compound  symmetry  case  theory  remark  result  measured
fluorinated α-Al2O3(0001) (15.3 bridging F nm⁻²)  -  recoil ejection of AlF3 from the surface, kick along the outward normal to the group AlF3 as a whole with ligands that it shared with its neighbours, which has 3 Al-O and 3 F-Al bonds to the surface and whose Al lies 0.84 Å below the highest atom, 1.37 nm² cell at 0 K  r2SCAN meta-GGA  -  average net atomic charge (Bader) per O atom bonded to it before the recoil is applied -1.66 e  -
polar Pca2_1 Hf0.5Zr0.5O2(001) slab between two RuAl(110) electrodes held at the same potential  -  8 cation planes thick, ordered alloy, CsCl-type RuAl strained to fit the film, abrupt single-domain model, polarization counted from cubic fluorite, with 1 O removed for each outermost cation at its top interface, polarized toward the top interface, planes counted from the interface that the polarization points away from  r²SCAN+rVV10  not checked against measurements  out-of-plane polar shift between the cation and anion sublattices at cation layer 2 0.22 angstrom; out-of-plane polar shift between the cation and anion sublattices at cation layer 3 0.23 angstrom; out-of-plane polar shift between the cation and anion sublattices at cation layer 4 0.23 angstrom; out-of-plane polar shift between the cation and anion sublattices at cation layer 5 0.23 angstrom; out-of-plane polar shift between the cation and anion sublattices at cation layer 6 0.23 angstrom; out-of-plane polar shift between the cation and anion sublattices at cation layer 7 0.21 angstrom  -
KTaO3 in its perovskite form  -  (111) film at 0% biaxial strain, space group Pm-3m  DD-PBE0 on r²SCAN+rVV10 geometries  not checked against measurements  computed band gap Eg 3.8 eV  -
otherwise pristine AlN(11-20) surface  -  reaction C2H5* + H* → C2H6(g) (recombinative desorption) at two bonded surface atoms (Al-C2H5 and N-H), 1.07 nm² cell  rev-vdW-DF2//r²SCAN+rVV10  r2SCAN+rVV10 missed its lab check on barriers  Ea 1.51 eV  -
H2O2-mediated Sc-N cleavage of cluster ScCl2(H2O)-NHSc(OH)2(H2O) (modelling ScN) in aqueous solution, O-O bond kept  -  3 further explicit waters, etchant at 1 mol/L, an alternative to the lowest path found, a path on which the metal first binds the new group  PBE0-D3(BJ)/SMD//B3LYP-D4  this method missed its lab check; the metal has fewer neighbors than in many solids, so may react far more easily than its film; the metal may hold too few waters; ωB97M-V's barriers on metals are below measured ones; forms with a further bridge, which can be much lower, were left out  overall free-energy barrier ΔG‡ (25 °C, largest climb from the reactants or any earlier minimum) 52.3 kJ mol⁻¹  -
gallium mononitride  -  Ca(Ga)-F(i) pair, charge -2, atom: Ca with 1 F at 2.08 Å and 4 N at 2.23 to 2.34 Å, part of the defect  PBEsol ΔSCF on r²SCAN geometries  such values missed their lab check, which had only other elements  Ca 2p core-level shift with respect to Ca_Ga in the -1 charge state -0.41 eV  -
amorphous Ta2O5 surface with an OH density of 4.7 nm⁻²  -  reaction O-Ti(OiPr)3* + H2O → O-Ti(OH)(OiPr)2* + iPrOH (co-reactant's ligand exchange; following O-H* + Ti(OiPr)4 → O-Ti(OiPr)3* + iPrOH; the grafted Ti is bonded to two O and one OH of the surface), 1.27 nm² cell  ωB97M-V//r²SCAN+rVV10  r2SCAN+rVV10 missed its lab check on barriers; one patch of a glass that a learned potential made; the barrier may be largely the molecule's release from another site  activation barrier relative to the adsorbed state 1.07 eV; energy of the transition state above the separated reactants 0.35 eV; reverse activation barrier measured from the adsorbed final state 0.09 eV  -
niobium trialuminide  I4/mmm  V_Al–P complex, the lowest of the inequivalent Al sites, P next to 8 Al and 4 Nb  PBEsol on rescaled r²SCAN geometries  not checked against measurements; includes the vacancy's move to another kind of site  Eb of interstitial P to the vacancy (no ZPE, Eb > 0 for attraction) 5.68 eV; P–vacancy binding energy (relative to interstitial P, positive for attraction, with r2SCAN ZPE correction) 5.71 eV  -
one adsorbed antimony atom at a step with a triangular microfacet (B type) on the (111) surface of silver  -  -  r²SCAN+rVV10  this method missed its lab check on barriers  Ea for hopping on the upper terrace 0.038 eV; ledge diffusion barrier, hopping at the foot of the step 0.419 eV; step-descent barrier by hopping, from the upper step edge 0.677 eV; ΔEES for the hopping mechanism, ETS(descent) − ETS(terrace) 0.639 eV; step-descent barrier by exchange, from the upper step edge 0.081 eV; additional step-edge barrier for exchange descent, taken as descent saddle energy minus terrace saddle energy 0.043 eV  -
near-interfacial V_O defect with one F atom added, a-La2O3 on a-HfO2  -  0.5 Å into the amorphous HfO2 from interface 1  r2SCAN meta-GGA  one site in one model; a lower structure may be missing; not checked against measurements  energy to release F to an interstitial site 5.8 Å into amorphous HfO2, Fermi level at the VBM of amorphous La2O3 1.99 eV; Eb (positive if bound) vs. interstitial F 5.8 Å into amorphous HfO2, EF at mid-gap of amorphous La2O3 1.99 eV  -
hexagonal lanthanum sesquioxide  -  Si(La)-V(La) pair, charge -1, spin 1/2, about C1 symmetry, nucleus: O with 1 O at 2.40 Å and 4 La at 2.40 to 2.51 Å, 2.4 Å from the atom with the most spin  DD-PBE0 on HSE06 geometries  this charge is never the stable one  ¹⁷O isotropic hyperfine coupling constant -42.1 MHz; uniaxial hyperfine constant b of the oxygen-17 nucleus (A∥ = a + 2b) -40.8 MHz; ¹⁷O quadrupolar coupling constant CQ -4.20 MHz; net unpaired spin inside the atomic Voronoi polyhedron 0.250 electrons  -
zinc- and germanium-codoped wurtzite GaN, with 25% and 25% of cation sites occupied, respectively  -  stress-free, one quasi-random Ga24Zn12Ge12N48 cell, single domain  DFT (PBEsol)  not checked against measurements  piezoelectric tensor component e33 0.66 C m⁻²; piezoelectric tensor component e31 -0.38 C m⁻²; piezoelectric tensor component e15 -0.27 C m⁻²; e31,eff of a substrate-clamped thin film -0.55 C m⁻²  -
Y–O bond cleavage in the yttrium silicate cluster model Y(OH)2(H2O)–OSi(OH)3 by HF with H3O⁺ in aqueous solution  -  3 further explicit waters, etchant at 1 mol/L, its parts already together, a path on which the metal first binds the new group  ωB97M-V/SMD//B3LYP-D4  this method missed its lab check; the metal has fewer neighbors than in many solids, so may react far more easily than its film; the metal may hold too few waters; ωB97M-V's barriers on metals are below measured ones; forms with a further bridge, which can be much lower, were left out  overall free-energy barrier ΔG‡ (25 °C, largest climb from the reactants or any earlier minimum) 46.2 kJ mol⁻¹; log₁₀(k_TST/s⁻¹) per bond (25 °C, [preassociated etchant] = 1 M) 4.7  -
a-Ga-Zn-O (cation ratio Ga:Zn = 5:1)  -  Ga atom (bonded to 5 O; 3.96 Å from the defect) at interstitial H (charge +1; as a hydroxyl; nearest metals Ga at 2.4 Å, Ga at 2.5 Å, Ga at 2.7 Å, Ga at 3.1 Å and Ga at 3.4 Å)  r2SCAN meta-GGA  not checked against measurements; a learned potential made the glass; includes a lasting rearrangement of the glass; without the cell's charged background, about 0.2 eV higher per unit of positive charge; with the core hole its sign may differ  Ga 1s BE shift (initial state only) vs. mean Ga BE of the defect-free film 0.05 eV; initial-state chemical shift of the Ga 1s XPS binding energy from the same atom's defect-free value -0.13 eV  -
amorphous In-Ga oxide (In:Ga = 3:1)  -  Ga atom (bonded to 4 O at 1.83 to 1.93 Å), defect-free, quenched sample 6  HSE06 on r²SCAN geometries  such values missed their lab check; a learned potential made the glass  ⁷¹Ga QCC (C_Q) -12.2 MHz  -
reaction Hf(N(CH3)2)(NH2)(Cp)* → Hf(N(CH3)2)Cp(NH)* + H* on Hf/N-terminated HfN(100)  -  -  RPBE//rev-vdW-DF2  the barrier may be too low, as DFT didn't follow the whole path  forward barrier Ea,fwd, referenced to the adsorbed reactant 0.81 eV  -
neutral aqueous hydrolysis of In(OH)2(H2O)–NHIn(OH)2(H2O) (a cluster mimicking InN) at the In–N bond  -  3 further explicit waters, in pure water, hydrolysis  LC-ωPBE-D3(BJ)/SMD//B3LYP-D4  this method missed its lab check; the metal has fewer neighbors than in many solids, so may react far more easily than its film; the metal may hold too few waters; ωB97M-V's barriers on metals are below measured ones; forms with a further bridge, which can be much lower, were left out  overall free-energy barrier ΔG‡ (25 °C, largest climb from the reactants or any earlier minimum) 56.9 kJ mol⁻¹; log10 k (Eyring, per bond, k in s⁻¹, 25 °C, pure water) 2.8  -
first transition state for acid hydrolysis with H3O⁺ of the Ge-O bond between Ge(OH)3 and OGe(OH)3 in a GeO2 cluster model, in water  -  2 further explicit waters, etchant at 1 mol/L, associative path; at this point: Ge-O forms  ωB97M-V/SMD//B3LYP-D4  -  Wiberg bond order (WBO) of the germanium–oxygen bond to the leaving group 0.72; intrinsic atomic orbital partial charge on the central germanium atom 1.76 e; leaving O atom charge (IAO) -0.93 e; Wiberg bond index of the forming Ge–O bond 0.20  -
monoclinic hafnium(IV) oxide  -  Sn(Hf)-H(i) pair, net spin 0 μB at charge -1 and 1 μB at charge -2, in a metastable form at charge -1  HSE06 hybrid DFT  one charge is never the lowest (negative U); the pair isn't bound at some charges  mass-weighted displacement ΔQ between charge states -1 and -2 2.44 amu^½ Å; largest atom displacement on changing charge state, -1/-2 0.21 angstrom  -
zb ZnO with 2.08% anion substitution by Se  -  stress-free, Zn48O47Se cell  DFT-LDA  not checked against measurements  a-axis lattice constant 4.511 angstrom  -
a-In-Ga-O (cation ratio In:Ga = 1:1)  -  In atom (bonded to 5 O; 2.80 Å from the defect) at an O vacancy (charge +2; the missing O was bonded to 3 In and 1 Ga; nearest metals In at 2.3 Å, Ga at 2.4 Å, In at 2.6 Å, In at 2.8 Å and In at 3.8 Å)  HSE06 on r²SCAN geometries  such values missed their lab check, which had only other elements; a learned potential made the glass; the sign means little, as η is near 1  ¹¹⁵In NMR quadrupolar coupling parameter C_Q 471 MHz  -
sphalerite (zinc monosulfide)  -  Cu(Zn) center  HSE06 hybrid DFT  less sure for a partly filled d or f shell; the host's gap may be too narrow; this method missed its lab check  (0/1-) charge transition level above the VBM 1.08 eV; (0/1-) charge transition level below the CBM 2.30 eV  ZnS (zinc blende, F-43m): defect level above the valence band = 1.2 eV (for Cu, acceptor)
a-In-Zn-O (cation ratio In:Zn = 5:1)  -  O atom (bonded to 3 In and 1 Zn at 2.02 to 2.30 Å), defect-free, quenched sample 5  r2SCAN meta-GGA  such values missed their lab check; a learned potential made the glass  ¹⁷O quadrupolar coupling constant C_Q -2.36 MHz; electric field gradient asymmetry parameter 0.89  -
a 5-layer stack of MoSe2 in AbA BcB CaC AbA CaC stacking  -  sites lettered from the bottom, anions in capitals  DFT-LDA  not checked against measurements  electrostatic potential offset of layer 2 relative to layer 1 (averaged over each layer's atoms, layers labelled from the bottom) -53.7 mV; electrostatic potential offset of layer 3 relative to layer 2 (averaged over each layer's atoms, layers labelled from the bottom) -68.8 mV; electrostatic potential offset of layer 4 relative to layer 3 (averaged over each layer's atoms, layers labelled from the bottom) -64.4 mV; electrostatic potential offset of layer 5 relative to layer 4 (averaged over each layer's atoms, layers labelled from the bottom) 49.7 mV  -